Simulation summary

At the rev-vdW-DF2 level, the reaction TaF4* → TaF3* + F* on N-terminated ε-TaN(10-11) shows a breaking Ta-F bond distance at the TS of 2.55 angstrom, a modulus of the imaginary harmonic frequency of the transition structure on a rigid slab of 134 cm⁻¹, a transition-state net Bader charge of the adsorbate of -0.55 e and a zero-point energy correction to the forward activation energy of -0.03 eV. At the rev-vdW-DF2 level, the reaction Al(C₂H₅)₂* + TaF₅* → Al(C₂H₅)₂F* + TaF₄* on the Al-terminated Al₃Ta(110) surface shows a breaking Ta-F bond distance at the TS of 2.49 angstrom, a TS Al···F distance (bond formation) of 2.49 angstrom, a modulus of the imaginary harmonic frequency of the transition structure on a rigid slab of 136 cm⁻¹, a transition-state net Bader charge of the adsorbate of -2.48 e and a zero-point energy correction to the forward activation energy of -0.01 eV.